DFT results

According to DFT (PBEsol), titanium osmium boride (Ti3OsB4) in Amm2 has an average volume per atom of 9.9 Å³/atom.

According to r²SCAN+rVV10, SrAs2P in C2/m has a calculated bandgap energy of 0.00 eV.

According to r²SCAN+U, nickel tantalum oxide (NiTaO4) in I41md has a phonon mean free path at 50% cumulative lattice thermal conductivity at 300 K (BTE, r2SCAN+U) of 46.8 nm, a 4-phonon to total scattering rate ratio τ_4ph⁻¹/τ_tot⁻¹ for heat-carrying modes (phonon BTE, r2SCAN+U, 300 K) of 5.4 % and an increase in κL for isotopically pure versus natural material at 300 K in r2SCAN+U of 0.4 %.

At the r2SCAN meta-GGA level, xenotime-type scandium arsenate shows a largest principal value of the r2SCAN BTE lattice thermal conductivity tensor at 300 K of 11.92 W m-1 K-1.

At the anisotropic Eliashberg theory in r²SCAN level, Zr3BN in Cmcm shows an anisotropic Eliashberg Tc with the r2SCAN functional (incl. SOC correction, if any) of 2.0 K.

According to r²SCANh, ordered Mg0.25Zn0.75O in Cm has an optical permittivity ε_opt of 3.56, a frequency of the softest optical mode at the Brillouin-zone center of 105 1/cm and a maximum zone-center phonon frequency with LO-TO splitting of 645 1/cm.

According to BSE on r²SCAN, zirconium germanate in I41/a has an O K-edge XLD of 0.96 Mb and an energy of the first O K-edge peak below the conduction band minimum (BSE) of -0.7 eV.

According to r²SCAN+rVV10, Bi2TeS2 in R3m has an E_f of -0.38 eV per atom.

According to r2SCAN meta-GGA, tantalum silicide (Ta3Si2) in P4/mbm has a hyperbolic bandwidth of 0.00 eV, a C* (CIE L*C*h) of 6, a L* value of 79, a redness (a*) of -1, a color coordinate b* of 6 and a lowest plasma energy Ep over electric-field directions of 2.99 eV.

According to r2SCAN meta-GGA, Ag2ZnGeTeS3 in Cm has a r2SCAN phonon thermal conductivity in the a direction at 300 K from Boltzmann transport theory of 1.04 W m-1 K-1, a lattice contribution to the thermal conductivity along b at 300 K (Boltzmann transport, r2SCAN meta-GGA) of 1.35 W m-1 K-1, a κL,c(300 K) from DFT (r2SCAN) + phonon BTE of 0.81 W m-1 K-1, a phonon mean free path at 50% cumulative lattice thermal conductivity at 300 K (BTE, r2SCAN) of 9.0 nm, a Tr(κL)/3 of the isotopically pure material at 300 K (BTE, r2SCAN functional) of 1.03 W m-1 K-1 and a Γ_4ph/Γ_total of heat-carrying phonons at 300 K (r2SCAN, BTE) of 26.6 %.

According to r2SCAN meta-GGA, platinum selenide (Pt2Se3) in R-3m has a net magnetic moment μ of 0.00 Bohr magnetons per atom.

According to r2SCAN meta-GGA, iron disilicide in Cmce has a calculated minimum vertical gap between the valence and conduction bands of 1.02 eV. In the lab, FeSi2 (Cmce) shows a smallest direct gap of 0.85 eV (β, 298 K, optical measurements).

According to r2SCAN meta-GGA, Mg2ZnAs2 in P3m1 (temperature: 900, carriers: electrons, doping: 19) has a best-to-worst-axis S²σ ratio at 900 K from AMSET, at the electron concentration that maximizes the best-axis S²σ of 3.4, a peak n-type ZT at 900 K with an assumed lattice thermal conductivity of 1.29, a conduction-band deformation potential of 2.2 eV and an ε∞ (AMSET input) of 10.8.

According to r²SCAN+rVV10, a HgTeSe2(100) slab in C2/m has a surface formation energy of 0.27 J/m2.

At the G0W0 from HSE06 level, In3PTe3 in Pmn21 (start: HSE06, carriers: holes) shows a minimum directional hole effective mass (G₀W₀) of 0.20 m_e, a one-shot GW effective mass of holes in the heaviest direction of 16.1 m_e, an assured hole density-of-states effective mass (G0W0) of 0.67 m_e, a hole Fermi-surface complexity factor from one-shot GW of 1.8 and an assured G₀W₀ valence-band complexity factor of 1.8.

According to r2SCAN meta-GGA, a BeGeAsP(021) slab in Cc (remark: may be polar) has a surface formation energy of 1.14 J/m2.